DFT results

compound & space group & system & theory & result \\
\hline
(110)-oriented cubic iron monogermanide surface & - & terminated by Ge over Ge and Fe & r²SCAN & shift of the outer Ge atoms toward the vacuum, relative to the slab midplane 0.06 angstrom \\
(101)-oriented MgZrNi2Bi2 surface & I-42d & terminated by half a layer of Ni over MgBi & r²SCAN & shift of the outer Ni atoms toward the vacuum, relative to the slab midplane -0.34 angstrom \\
MoF3 & R-3c & (10-14) surface, ending in F over MoF & r2SCAN+U & shift of the outer F atoms toward the vacuum, relative to the slab midplane 0.21 angstrom \\
(011)-oriented La2Ru2Ga3 surface & P-1 & terminated by LaGa over Ru & r²SCAN & shift of the outer La atoms toward the vacuum, relative to the slab midplane -0.06 angstrom; shift of the outer Ga atoms toward the vacuum, relative to the slab midplane 0.02 angstrom \\
(100)-oriented fcc neptunium dihydride surface & - & terminated by half a layer of H over Np & r²SCAN & shift of the outer H atoms toward the vacuum, relative to the slab midplane -1.44 angstrom \\
(110)-oriented TiRhIrZn surface & F-43m & terminated by TiRhIrZn over TiRhIrZn & r²SCAN & shift of the outer Ti atoms toward the vacuum, relative to the slab midplane -0.07 angstrom; shift of the outer Rh atoms toward the vacuum, relative to the slab midplane -0.10 angstrom; shift of the outer Ir atoms toward the vacuum, relative to the slab midplane -0.11 angstrom; shift of the outer Zn atoms toward the vacuum, relative to the slab midplane 0.30 angstrom \\
C9H7AgBF4N7 & P21/m & (001) surface, ending in 2 F over B & r2SCAN+rVV10 & shift of the outer F atoms toward the vacuum, relative to the slab midplane -0.28 angstrom \\
(100)-oriented Ba12Ga3O4 surface & Im-3 & terminated by half a layer of O over 2 Ba & r2SCAN+rVV10 & shift of the outer O atoms toward the vacuum, relative to the slab midplane -0.35 angstrom \\
(001)-oriented Ba4GaO surface & P2_1/m & terminated by BaO over Ba & r²SCAN & shift of the outer Ba atoms toward the vacuum, relative to the slab midplane 0.37 angstrom; shift of the outer O atoms toward the vacuum, relative to the slab midplane -0.08 angstrom \\
(0001)-oriented InGeSe surface & R-3m & terminated by Se over In & r2SCAN+rVV10 & shift of the outer Se atoms toward the vacuum, relative to the slab midplane 0.00 angstrom \\
(111)-oriented Cs4Zn3F10 surface & Cmce & terminated by CsF2 over CsF & r²SCAN & shift of the outer F atoms toward the vacuum, relative to the slab midplane -0.20 angstrom; shift of the outer Cs atoms toward the vacuum, relative to the slab midplane -0.04 angstrom \\
(110)-oriented Ba2YbSbO6 surface & Fm-3m & terminated by 2 O over Ba2YbSbO2 & r²SCAN & shift of the outer O atoms toward the vacuum, relative to the slab midplane -0.19 angstrom \\
pyrite-type RuS2 & Pa-3 & (100) surface, ending in S over Ru & r²SCAN & shift of the outer S atoms toward the vacuum, relative to the slab midplane -0.04 angstrom \\
(001)-oriented palladium ditelluride surface & Cmce & terminated by Te over Pd & r2SCAN+rVV10 & shift of the outer Te atoms toward the vacuum, relative to the slab midplane -0.01 angstrom \\
(01-11)-oriented La2CF2 surface & P-3m1 & terminated by F over La & r²SCAN & shift of the outer F atoms toward the vacuum, relative to the slab midplane 0.04 angstrom \\
Mn(OH)Cl & Pnma & (001) surface, ending in H over Cl & r2SCAN+U+rVV10 & shift of the outer H atoms toward the vacuum, relative to the slab midplane -0.01 angstrom \\
(110)-oriented La2YSi2 surface & P4/mbm & terminated by half a layer of Y over La & r²SCAN & shift of the outer Y atoms toward the vacuum, relative to the slab midplane -0.17 angstrom \\
(0001)-oriented BaCuBi surface & P6_3/mmc & terminated by half a layer of Ba over CuBi & r2SCAN+rVV10 & shift of the outer Ba atoms toward the vacuum, relative to the slab midplane -0.39 angstrom \\
(0001)-oriented Ba3SrNb2O9 surface & P6_3/m & terminated by half a layer of Sr over 3 O & r²SCAN & shift of the outer Sr atoms toward the vacuum, relative to the slab midplane -0.25 angstrom \\
(010)-oriented lanthanum(III) fluoride surface & Pmmn & terminated by half a layer of F over LaF & r²SCAN & shift of the outer F atoms toward the vacuum, relative to the slab midplane -0.13 angstrom \\
Ca5Pt3 & I4/mcm & (110) surface, ending in half a plane of Ca2Pt2 over 2 Ca & r²SCAN & shift of the outer Ca atoms toward the vacuum, relative to the slab midplane -0.04 angstrom; shift of the outer Pt atoms toward the vacuum, relative to the slab midplane -0.43 angstrom \\
(10-11)-oriented SrRh2O6 surface & P-31m & terminated by 2 O over Rh & r²SCAN & shift of the outer O atoms toward the vacuum, relative to the slab midplane -0.02 angstrom \\
(001)-oriented ZrRhGe surface & Pnma & terminated by Rh over Ge & r²SCAN & shift of the outer Rh atoms toward the vacuum, relative to the slab midplane -0.25 angstrom \\
(131)-oriented Ca3Ir2C surface & C2/c & terminated by Ca3IrC over Ir & r²SCAN & shift of the outer Ir atoms toward the vacuum, relative to the slab midplane -0.27 angstrom; shift of the outer C atoms toward the vacuum, relative to the slab midplane -0.10 angstrom \\